First-principles data

We ran DFT (PBEsol) on the B2NP (110) surface (space group Pmc21, orthorhombic) (7.5 Å film) and found that its electron affinity is 4.2 eV.
We ran BEEF-vdW on the CdZn2O3 (010) surface (space group Cc, monoclinic) (10.1 Å film) and found that its electron affinity is 5.0 eV.
We ran rVV10 on a two-dimensional crystal of ZrSe2I2 (space group C2/m, monoclinic) (1 layer) and found that its electron affinity is 4.6 eV.
When the BeCu2Br4 (100) surface (space group I-42m, tetragonal) (8.4 Å film) is calculated with HSE06 hybrid DFT, the electron affinity is 2.9 eV.
When the (110) surface of MnGa2O4 (space group C2/m) (5.7 Å film) is calculated with r2SCAN meta-GGA (remark: not the ground state), the electron affinity is 3.8 eV.
We ran r2SCAN meta-GGA on the InAl2Sb3 (010) surface (space group Cc, monoclinic) (20.0 Å film) and found that its electron affinity is 3.9 eV.
We ran SOGGA on the Li2BaSiTe4 (100) surface (space group I-42m, tetragonal) (11.2 Å film) and found that its electron affinity is 4.1 eV.
We ran vdW-DF2 on the Ga3B2P3Sb2 (11-20) surface (space group R3m, rhombohedral) (7.5 Å film) and found that its electron affinity is 4.5 eV.
When a two-dimensional crystal of ordered PtSe1.5Te0.5 is calculated with HSEsol, the electron affinity is 4.8 eV.
When the Bi3InSe6 (010) surface (space group P21/m, monoclinic) (6.2 Å film) is calculated with HSE06 hybrid DFT, the electron affinity is 4.2 eV.
We ran rVV10 on a two-dimensional crystal of PtSe2 (space group R-3m, rhombohedral) (3 layers) and found that its electron affinity is 4.9 eV.
When the K2NaNbO4 (100) surface (space group I-4, tetragonal) (5.7 Å film) is calculated with DFT (PBEsol), the electron affinity is 0.9 eV.
We ran r²SCAN+rVV10 on the HfVO4 (100) surface (space group C2/m, monoclinic) (18.1 Å film) and found that its electron affinity is 4.1 eV.
When the Mg2CdSe2Te (100) surface (space group Cmc21, orthorhombic) (6.5 Å film) is calculated with DFT (PBEsol), the electron affinity is 3.4 eV.
When a two-dimensional crystal of SbBO3 (space group P-1, triclinic) (4 layers) is calculated with r²SCAN+D3(BJ), the electron affinity is 2.6 eV.
We ran DFT (PBEsol) on the ordered Cd0.8Zn0.2S0.8Se0.2 (11-20) surface (space group R3m, rhombohedral) (4.1 Å film) and found that its electron affinity is 3.8 eV.
When the KNaPH (11-20) surface (space group P3m1, trigonal) (9.9 Å film) is calculated with r2SCAN meta-GGA, the electron affinity is 2.0 eV.
We ran HISS on the Ba2InO3Cl (100) surface (space group P4/nmm, tetragonal) (4.2 Å film) and found that its electron affinity is 2.6 eV.
When the LuSeO3Cl (010) surface (space group Pnma, orthorhombic) (10.2 Å film) is calculated with r²SCAN+D4, the electron affinity is 2.9 eV.
When the SnO2 (001) surface (space group Fd-3m, cubic) (8.9 Å film) is calculated with DFT (PBEsol), the electron affinity is 5.2 eV. Measurements on SnO2 (P42/mnm) find an electron affinity of 4.8 eV.
When the YAgS2 (11-20) surface (space group P3m1, trigonal) (4.0 Å film) is calculated with DFT (PBEsol), the electron affinity is 3.3 eV.
We ran HSE06 hybrid DFT on the (110) surface of RbPS3 (space group Immm) (16.1 Å film) and found that its electron affinity is 2.8 eV.
When the ordered Mg0.5Cd0.5S0.5Se0.5 (110) surface (space group P4/mmm, tetragonal) (13.6 Å film) is calculated with HSE06 hybrid DFT, the electron affinity is 4.5 eV.
When the InGaNAs (11-20) surface (space group P3m1, trigonal) (3.8 Å film) is calculated with DFT (PBEsol), the electron affinity is 3.6 eV.